* SiO2 on Si0.5Ge0.5(001) strained to Si, Si dangling bond (backed by two Si and one Ge, a model of the Pb1 centre) near the interface, 1.0 Å into the Si0.5Ge0.5 from interface 1, total charge +1, reaction: Si-H → bare Si + H in a nearby bond: DFT (r2SCAN) (remark: one path at one site in one model; the same calculation in HSE06 missed its lab check) energy of the transition state relative to the neutral passivated site alone and a hole at the valence edge of Si0.5Ge0.5 2.81 eV, energy of the final state relative to the neutral passivated site alone and a hole at the valence edge of Si0.5Ge0.5 2.22 eV